Ni6Fe2O9 (space group P-31m) | r²SCAN+U | net spin moment 0.00 Bohr magnetons per atom